Relaxed structures from a DFT study of SiH2(NHtBu)2 adsorbed on Ge(100)-(2×1), with one OH and one H on each dimer, and every OH on the same side of the row

They can include metastable forms and reference structures, such as a clean host or a free molecule. Learned potentials proposed many of the starting structures, and made any amorphous part.

A slab (C8Ge112H70N2O8Si), relaxed in r2SCAN+rVV10 with the first 64 atoms held:
201
Lattice="15.9997 0 0 0 15.9997 0 0 0 35" pbc="T T F"
H 0.801 2 5.005
H 3.195 2 5
H 4.801 2.001 5.005
H 7.194 2.001 5
H 8.801 2 5.005
H 11.194 2 5
H 12.801 2.001 5.005
H 15.194 2.001 5
H 0.803 6 5.005
H 3.202 6 5.012
H 4.803 6 5.005
H 7.202 6 5.012
H 8.803 6 5.005
H 11.202 6 5.012
H 12.803 6 5.005
H 15.202 6 5.012
H 0.801 9.999 5.005
H 3.195 9.999 5
H 4.801 10 5.005
H 7.194 10 5
H 8.801 9.999 5.005
H 11.194 9.999 5
H 12.801 10 5.005
H 15.194 10 5
H 0.803 14 5.005
H 3.202 13.999 5.012
H 4.803 14 5.005
H 7.202 13.999 5.012
H 8.803 14 5.005
H 11.202 13.999 5.012
H 12.803 14 5.005
H 15.202 13.999 5.012
Ge 2 2 5.94
Ge 6 2 5.94
Ge 10 2 5.94
Ge 14 2 5.94
Ge 2 6 5.94
Ge 6 6 5.94
Ge 10 6 5.94
Ge 14 6 5.94
Ge 2 10 5.94
Ge 6 10 5.94
Ge 10 10 5.94
Ge 14 10 5.94
Ge 2 14 5.94
Ge 6 14 5.94
Ge 10 14 5.94
Ge 14 14 5.94
Ge 2 0 7.354
Ge 6 0 7.354
Ge 10 0 7.354
Ge 14 0 7.354
Ge 2 4 7.354
Ge 6 4 7.354
Ge 10 4 7.354
Ge 14 4 7.354
Ge 2 8 7.354
Ge 6 8 7.354
Ge 10 8 7.354
Ge 14 8 7.354
Ge 2 12 7.354
Ge 6 12 7.354
Ge 10 12 7.354
Ge 14 12 7.354
Ge -0.002 0.028 8.759
Ge 4.002 0.03 8.763
Ge 7.998 0.029 8.766
Ge 12.001 0.031 8.762
Ge 4.006 3.967 8.764
Ge 7.997 3.969 8.767
Ge 12.001 3.969 8.765
Ge 15.997 3.973 8.759
Ge -0.001 8.03 8.76
Ge 4.001 8.027 8.761
Ge 7.999 8.032 8.763
Ge 12.002 8.033 8.758
Ge 4.004 11.969 8.756
Ge 7.996 11.983 8.768
Ge 12.004 11.978 8.761
Ge 15.995 11.966 8.757
Ge -0.001 6.002 10.091
Ge 4.009 5.998 10.094
Ge 7.999 6.002 10.096
Ge 12.011 6.004 10.088
Ge 4.014 13.995 10.085
Ge 7.987 14.01 10.115
Ge 12.007 14.006 10.099
Ge 15.991 13.994 10.084
Ge 15.992 2 10.245
Ge 3.997 9.999 10.245
Ge 12.005 10.005 10.245
Ge 4.017 1.997 10.262
Ge 7.991 1.997 10.264
Ge 11.995 1.996 10.261
Ge 7.994 10.005 10.25
Ge 15.996 9.999 10.25
Ge 2.003 5.985 11.449
Ge 10.01 5.996 11.45
Ge 2.003 13.959 11.422
Ge 6.003 5.994 11.477
Ge 14.005 5.997 11.47
Ge 5.984 14.023 11.498
Ge 10.006 13.995 11.461
Ge 14.007 14.002 11.477
Ge 1.998 2.002 11.684
Ge 9.99 1.989 11.72
Ge 13.999 2.001 11.717
Ge 1.998 9.997 11.701
Ge 5.99 10.011 11.707
Ge 10.004 10.012 11.692
Ge 13.999 10.005 11.713
Ge 6.007 1.987 11.754
Ge 2.008 15.874 12.922
Ge 1.998 4.094 13
Ge 6.003 4.104 13.041
Ge 10.013 4.105 13.003
Ge 14.001 4.103 13.023
Ge 2.005 7.89 12.989
Ge 5.986 7.912 13.013
Ge 10.015 7.911 12.98
Ge 14.004 7.902 13.018
Ge 2.003 12.093 13.008
Ge 5.99 12.106 13.017
Ge 10.003 12.1 13.008
Ge 13.999 12.104 13.024
Ge 9.975 15.88 13.022
Ge 14.008 15.905 13.037
Ge 6 15.898 13.102
Ge 8.029 4.788 14.25
Ge 0.022 7.231 14.248
Ge 8.019 7.285 14.229
Ge 0.057 15.229 14.224
Ge 0.007 4.718 14.277
Ge 3.983 4.713 14.279
Ge 12 4.729 14.283
Ge 3.994 7.226 14.259
Ge 12.001 7.242 14.254
Ge 0.007 12.719 14.275
Ge 3.99 12.718 14.286
Ge 8.001 12.707 14.268
Ge 11.995 12.722 14.283
Ge 3.941 15.23 14.272
Ge 8.005 15.192 14.302
Ge 11.998 15.237 14.259
H 6.977 2.859 15.663
H 0.018 4.204 15.725
H 3.921 4.182 15.713
H 11.988 4.212 15.731
H 8.088 4.338 15.727
H 0.02 12.216 15.728
H 3.972 12.189 15.729
H 8.008 12.163 15.706
H 11.992 12.201 15.73
H 8.079 15.643 15.76
O 6.649 1.999 15.948
O 0.212 7.92 15.902
O 4.095 7.907 15.923
O 8.198 7.933 15.901
O 12.1 7.929 15.914
O 0.404 15.928 15.857
O 3.724 15.862 15.947
O 12.143 15.919 15.921
H 2.78 15.979 16.129
H 3.221 7.955 16.328
H 11.227 7.968 16.324
H 7.353 7.946 16.367
H 15.379 7.912 16.387
H 11.297 15.918 16.382
H 15.654 15.855 16.459
H 5.94 4.697 17.018
H 5.181 0.44 17.252
H 5.634 13.953 17.353
H 8.512 0.948 17.453
Si 7.167 1.599 17.471
H 4.947 3.447 17.785
H 7.332 14.231 17.768
N 5.915 0.554 17.948
C 5.543 4.344 17.973
H 7.948 5.626 18.164
C 6.323 14.144 18.179
N 7.531 2.993 18.396
H 4.882 5.116 18.371
H 3.803 15.1 18.686
H 8.441 2.971 18.834
C 6.678 4.055 18.949
H 6.297 13.284 18.854
C 5.928 15.441 18.9
C 7.53 5.312 19.123
H 6.934 6.131 19.53
C 4.523 15.287 19.485
H 7.94 15.828 19.633
H 8.358 5.126 19.813
H 4.228 0.201 20.006
C 6.923 15.729 20.022
H 5.467 2.743 20.172
H 4.48 14.453 20.189
C 6.093 3.628 20.3
H 6.663 0.653 20.542
H 5.486 4.425 20.737
H 6.922 14.912 20.746
H 6.894 3.384 21.003

A slab (Ge112H48O8), relaxed in r2SCAN+rVV10 with the first 64 atoms held:
168
Lattice="15.9997 0 0 0 15.9997 0 0 0 28" pbc="T T F"
H 0.801 2 5.005
H 3.195 2 5
H 4.801 2.001 5.005
H 7.194 2.001 5
H 8.801 2 5.005
H 11.194 2 5
H 12.801 2.001 5.005
H 15.194 2.001 5
H 0.803 6 5.005
H 3.202 6 5.012
H 4.803 6 5.005
H 7.202 6 5.012
H 8.803 6 5.005
H 11.202 6 5.012
H 12.803 6 5.005
H 15.202 6 5.012
H 0.801 9.999 5.005
H 3.195 9.999 5
H 4.801 10 5.005
H 7.194 10 5
H 8.801 9.999 5.005
H 11.194 9.999 5
H 12.801 10 5.005
H 15.194 10 5
H 0.803 14 5.005
H 3.202 13.999 5.012
H 4.803 14 5.005
H 7.202 13.999 5.012
H 8.803 14 5.005
H 11.202 13.999 5.012
H 12.803 14 5.005
H 15.202 13.999 5.012
Ge 2 2 5.94
Ge 6 2 5.94
Ge 10 2 5.94
Ge 14 2 5.94
Ge 2 6 5.94
Ge 6 6 5.94
Ge 10 6 5.94
Ge 14 6 5.94
Ge 2 10 5.94
Ge 6 10 5.94
Ge 10 10 5.94
Ge 14 10 5.94
Ge 2 14 5.94
Ge 6 14 5.94
Ge 10 14 5.94
Ge 14 14 5.94
Ge 2 0 7.354
Ge 6 0 7.354
Ge 10 0 7.354
Ge 14 0 7.354
Ge 2 4 7.354
Ge 6 4 7.354
Ge 10 4 7.354
Ge 14 4 7.354
Ge 2 8 7.354
Ge 6 8 7.354
Ge 10 8 7.354
Ge 14 8 7.354
Ge 2 12 7.354
Ge 6 12 7.354
Ge 10 12 7.354
Ge 14 12 7.354
Ge 0 0.03 8.762
Ge 4 0.03 8.762
Ge 8 0.03 8.762
Ge 12 0.03 8.762
Ge -0.001 3.972 8.762
Ge 4.001 3.972 8.761
Ge 7.999 3.972 8.761
Ge 12.001 3.972 8.761
Ge 0 8.03 8.762
Ge 4 8.03 8.762
Ge 8 8.03 8.762
Ge 12 8.03 8.762
Ge -0.001 11.972 8.762
Ge 4.001 11.972 8.761
Ge 7.999 11.972 8.761
Ge 12.001 11.972 8.761
Ge 0.001 6 10.095
Ge 4.006 6 10.095
Ge 8.001 6 10.095
Ge 12.005 6 10.095
Ge 0.001 14 10.095
Ge 4.006 14 10.095
Ge 8.001 14 10.095
Ge 12.005 14 10.095
Ge 3.999 2.001 10.252
Ge 7.996 2.001 10.252
Ge 11.999 2.001 10.252
Ge 15.996 2.001 10.252
Ge 3.999 10.001 10.252
Ge 7.996 10.001 10.252
Ge 11.999 10.001 10.252
Ge 15.996 10.001 10.252
Ge 2.004 5.986 11.46
Ge 6.004 5.994 11.469
Ge 10.004 5.986 11.459
Ge 14.004 5.994 11.47
Ge 2.004 13.986 11.459
Ge 6.004 13.994 11.469
Ge 10.004 13.986 11.459
Ge 14.004 13.994 11.469
Ge 1.997 2.003 11.707
Ge 5.997 2.002 11.713
Ge 9.997 2.003 11.707
Ge 13.997 2.002 11.713
Ge 1.997 10.002 11.707
Ge 5.997 10.002 11.713
Ge 9.997 10.003 11.707
Ge 13.997 10.002 11.713
Ge 2 4.099 13.021
Ge 5.998 4.101 13.023
Ge 9.999 4.099 13.021
Ge 13.998 4.101 13.023
Ge 2.002 7.894 12.995
Ge 6.001 7.899 13.016
Ge 10.002 7.894 12.994
Ge 14.001 7.899 13.016
Ge 2 12.099 13.021
Ge 5.998 12.101 13.023
Ge 9.999 12.099 13.021
Ge 13.998 12.101 13.023
Ge 2.002 15.894 12.995
Ge 6.001 15.899 13.016
Ge 10.002 15.894 12.995
Ge 14 15.899 13.016
Ge -0.001 4.722 14.285
Ge 3.997 4.723 14.286
Ge 7.999 4.722 14.284
Ge 11.997 4.723 14.286
Ge 0.016 7.235 14.251
Ge 4 7.237 14.254
Ge 8.016 7.235 14.251
Ge 12 7.237 14.254
Ge -0.001 12.722 14.284
Ge 3.997 12.723 14.286
Ge 7.999 12.722 14.284
Ge 11.997 12.723 14.286
Ge 0.016 15.235 14.251
Ge 4 15.236 14.255
Ge 8.015 15.235 14.251
Ge 12 15.236 14.255
H 0.003 4.209 15.733
H 3.998 4.208 15.733
H 8.003 4.209 15.733
H 11.997 4.208 15.733
H 0.004 12.209 15.733
H 3.997 12.208 15.733
H 8.004 12.209 15.733
H 11.997 12.207 15.733
O 0.197 7.928 15.904
O 4.114 7.929 15.911
O 8.196 7.927 15.904
O 12.114 7.928 15.911
O 0.196 15.927 15.904
O 4.114 15.928 15.911
O 8.195 15.926 15.904
O 12.114 15.928 15.912
H 3.249 7.956 16.336
H 11.248 7.956 16.336
H 3.249 15.956 16.337
H 11.249 15.956 16.337
H 7.361 7.921 16.384
H 15.361 7.921 16.384
H 7.359 15.921 16.384
H 15.36 15.921 16.384

The free adsorbate (C8H22N2Si), relaxed in r2SCAN+rVV10:
33
C8H22N2Si
Si -1.122 -0.791 -0.281
H -2.032 -1.728 -1.001
H -1.364 -0.961 1.179
C 1.675 -1.368 1.657
C 1.444 -1.959 0.263
C 0.846 -3.365 0.39
C 2.777 -2.038 -0.476
N 0.554 -1.073 -0.506
H 2.34 -2.008 2.242
H 2.125 -0.378 1.577
H 0.734 -1.274 2.2
H 0.672 -3.794 -0.598
H 1.513 -4.028 0.945
H -0.109 -3.331 0.92
H 3.484 -2.665 0.069
H 3.214 -1.043 -0.583
H 2.641 -2.468 -1.472
H 0.905 -0.876 -1.432
C -1.227 3.055 -1.571
C -1.341 2.08 -0.398
C -2.515 2.489 0.499
C -0.049 2.101 0.413
N -1.564 0.73 -0.937
H -0.386 2.782 -2.21
H -2.137 3.036 -2.176
H -1.08 4.078 -1.216
H -3.451 2.472 -0.064
H -2.61 1.796 1.337
H -2.378 3.497 0.897
H 0.803 1.814 -0.202
H -0.102 1.412 1.259
H 0.121 3.104 0.809
H -2.38 0.701 -1.533

A slab (Ge112H48O8), relaxed in r2SCAN+rVV10 with the first 64 atoms held:
168
Lattice="15.9997 0 0 0 15.9997 0 0 0 28" pbc="T T F"
H 0.801 2 5.005
H 3.195 2 5
H 4.801 2.001 5.005
H 7.194 2.001 5
H 8.801 2 5.005
H 11.194 2 5
H 12.801 2.001 5.005
H 15.194 2.001 5
H 0.803 6 5.005
H 3.202 6 5.012
H 4.803 6 5.005
H 7.202 6 5.012
H 8.803 6 5.005
H 11.202 6 5.012
H 12.803 6 5.005
H 15.202 6 5.012
H 0.801 9.999 5.005
H 3.195 9.999 5
H 4.801 10 5.005
H 7.194 10 5
H 8.801 9.999 5.005
H 11.194 9.999 5
H 12.801 10 5.005
H 15.194 10 5
H 0.803 14 5.005
H 3.202 13.999 5.012
H 4.803 14 5.005
H 7.202 13.999 5.012
H 8.803 14 5.005
H 11.202 13.999 5.012
H 12.803 14 5.005
H 15.202 13.999 5.012
Ge 2 2 5.94
Ge 6 2 5.94
Ge 10 2 5.94
Ge 14 2 5.94
Ge 2 6 5.94
Ge 6 6 5.94
Ge 10 6 5.94
Ge 14 6 5.94
Ge 2 10 5.94
Ge 6 10 5.94
Ge 10 10 5.94
Ge 14 10 5.94
Ge 2 14 5.94
Ge 6 14 5.94
Ge 10 14 5.94
Ge 14 14 5.94
Ge 2 0 7.354
Ge 6 0 7.354
Ge 10 0 7.354
Ge 14 0 7.354
Ge 2 4 7.354
Ge 6 4 7.354
Ge 10 4 7.354
Ge 14 4 7.354
Ge 2 8 7.354
Ge 6 8 7.354
Ge 10 8 7.354
Ge 14 8 7.354
Ge 2 12 7.354
Ge 6 12 7.354
Ge 10 12 7.354
Ge 14 12 7.354
Ge 0 0.03 8.762
Ge 4 0.03 8.762
Ge 8 0.03 8.762
Ge 12 0.03 8.762
Ge 0 3.972 8.762
Ge 4 3.972 8.761
Ge 8 3.972 8.761
Ge 12 3.972 8.761
Ge 0 8.03 8.762
Ge 4 8.03 8.762
Ge 8 8.03 8.762
Ge 12 8.03 8.762
Ge 0 11.972 8.762
Ge 4.001 11.971 8.761
Ge 8 11.971 8.761
Ge 12.001 11.971 8.761
Ge 0.004 6 10.095
Ge 4.003 6 10.095
Ge 8.004 6 10.095
Ge 12.003 6 10.095
Ge 0.002 14 10.095
Ge 4.005 14 10.095
Ge 8.001 14 10.095
Ge 12.005 14 10.095
Ge 3.998 2.001 10.252
Ge 7.997 2.001 10.252
Ge 11.998 2.001 10.252
Ge 15.997 2.001 10.252
Ge 3.998 10 10.252
Ge 7.998 10.001 10.252
Ge 11.997 10 10.252
Ge 15.998 10.001 10.253
Ge 2.004 5.99 11.466
Ge 6.004 5.989 11.463
Ge 10.004 5.99 11.466
Ge 14.004 5.989 11.463
Ge 2.004 13.987 11.461
Ge 6.004 13.992 11.468
Ge 10.004 13.987 11.46
Ge 14.004 13.992 11.469
Ge 1.997 2.003 11.709
Ge 5.997 2.001 11.712
Ge 9.997 2.003 11.708
Ge 13.997 2.001 11.712
Ge 1.997 10.001 11.711
Ge 5.997 10.003 11.71
Ge 9.997 10.001 11.71
Ge 13.997 10.003 11.71
Ge 1.999 4.1 13.023
Ge 5.999 4.1 13.021
Ge 9.999 4.1 13.022
Ge 13.999 4.1 13.022
Ge 2.002 7.897 13.008
Ge 6.002 7.896 13.003
Ge 10.002 7.897 13.008
Ge 14.002 7.896 13.003
Ge 2 12.099 13.021
Ge 5.999 12.1 13.023
Ge 9.999 12.099 13.021
Ge 13.998 12.1 13.023
Ge 2.002 15.894 12.997
Ge 6.001 15.898 13.014
Ge 10.002 15.894 12.997
Ge 14.001 15.898 13.014
Ge 3.999 4.722 14.285
Ge 7.998 4.723 14.285
Ge 11.999 4.722 14.285
Ge 15.998 4.723 14.285
Ge 0.006 7.236 14.253
Ge 4.011 7.235 14.252
Ge 8.006 7.236 14.253
Ge 12.01 7.235 14.252
Ge -0.001 12.721 14.285
Ge 3.998 12.723 14.285
Ge 7.999 12.722 14.285
Ge 11.997 12.723 14.286
Ge 0.014 15.235 14.252
Ge 4.002 15.236 14.254
Ge 8.014 15.234 14.252
Ge 12.001 15.236 14.254
H 0 4.208 15.733
H 4.002 4.208 15.733
H 8 4.208 15.733
H 12.001 4.208 15.733
H 0.003 12.208 15.733
H 3.998 12.207 15.733
H 8.003 12.209 15.733
H 11.998 12.207 15.733
O 0.145 7.928 15.909
O 4.167 7.927 15.907
O 8.144 7.927 15.909
O 12.167 7.927 15.907
O 0.188 15.926 15.905
O 4.123 15.927 15.911
O 8.188 15.926 15.905
O 12.121 15.928 15.911
H 3.26 15.951 16.342
H 11.258 15.953 16.341
H 3.321 7.933 16.368
H 7.288 7.944 16.353
H 11.32 7.933 16.368
H 15.289 7.943 16.354
H 7.349 15.923 16.38
H 15.349 15.923 16.38
